Simulation summary

compound  symmetry  system  method  remark  ω_max(Γ) [cm^-1]
Ge2 Nb1 Rh3  #123  -  PBEsol  without LO-TO splitting  222
ordered In0.75Ga0.25Sb  #160  -  PBEsol  without LO-TO splitting  203
WC-type TaC  -  -  PBEsol  without LO-TO splitting  522
Be2 Cd4 S1 Te5  #156  -  PBEsol  without LO-TO splitting  504
Ag1 Al1 S3 Zn1  #8  with the lattice vectors of AgZnGaS3  PBEsol  without LO-TO splitting  467
Al2 Bi1 Ga2 P3  #156  -  SevenNet-0 (machine-learned potential)  without LO-TO splitting  392
Ru1 Si2 Ti2  #71  ε_biax = +1.6% in the (001) plane  PBEsol  without LO-TO splitting  474
Ge2 In1 Sb1 Se5  #160  -  r2SCAN+rVV10  doubtful: differences from other cells or methods may come from unequal k-meshes, smearings or other settings; without LO-TO splitting  225
Ba1 Cl1 Se1  #71  -  r2SCAN  without LO-TO splitting  270
S2 Se4 Ti2 Zr1  #12  -  r2SCAN+rVV10  without LO-TO splitting  347
Rb2KAu3Bi2  R-3m  at 3 GPa  PBEsol  without LO-TO splitting  170
Cu4 Hf1 Zn1  #216  -  MACE-MPA-0 (machine-learned potential)  without LO-TO splitting  314
paraelectric BaAl2O4  -  +1.8% shear, axes [1-100] and [0001]  r2SCAN+D3(BJ)-ATM  without LO-TO splitting  974
NiAs-type CrSe  -  -  PBEsol  not the ground state; without LO-TO splitting  226
MoNi3Al2  P4/mmm  -  r2SCAN  without LO-TO splitting  335
PdCuSc2  Fm-3m  -  PET-OMAD-S (machine-learned potential)  without LO-TO splitting  245
Hf1 Te1  #109  -  optB86b-vdW  without LO-TO splitting  185
alpha′-Ag3In  Pm-3m  +2.25% shear strain between [001] and [110]  PET-MAD-S 1.6 (machine-learned potential)  without LO-TO splitting  147
Bi3 La4 Pt4 Sb1  #44  -  PBEsol  without LO-TO splitting  194
Au1 F2 Na1  #194  -  PBEsol  without LO-TO splitting  365
B2 Cu3 Y1  #191  -  PBEsol  without LO-TO splitting  455
Pt5 V1  #123  -  MACE-MPA-0 (machine-learned potential)  without LO-TO splitting  241
HfSeH2  R3m  -  rev-vdW-DF2  without LO-TO splitting  1413
Cd1 Se3 Zn2  #156  P = 4.5 GPa  PET-OMAD-S (machine-learned potential)  without LO-TO splitting  249
ordered K2S0.5Se0.5  #166  -  PET-OMAD-S (machine-learned potential)  without LO-TO splitting  171
Co2 In3 Nb3  #189  -  PBEsol  without LO-TO splitting  215
La2PtCuZn4  Amm2  -  PET-MAD-S 1.6 (machine-learned potential)  without LO-TO splitting  170
Rb2LuAgCl6  Fm-3m  -  PBEsol  without LO-TO splitting  307
Ba1 La1 Te2  #166  ε_biax = -1% in the (0001) plane  HSE06  without LO-TO splitting  141
Au1 Rh2 Ti3  #123  -  PET-OMat-S (machine-learned potential)  without LO-TO splitting  269
CaP4  P21/c  -  r2SCAN  without LO-TO splitting  485
GaTaO4  I41md  -  PET-OMAD-S (machine-learned potential)  without LO-TO splitting  839